DFT results

## LiBaLaHf3O9 (P3m1)
PET-MAD-S 1.6 (machine-learned potential) results
volume: 14.1 Å³/atom